## CuPt-ordered Ga<sub>0.5</sub>Al<sub>0.5</sub>As (space group #160)
HSE06@PBE results
theoretical E<sub>g</sub> (direct): 1.372 eV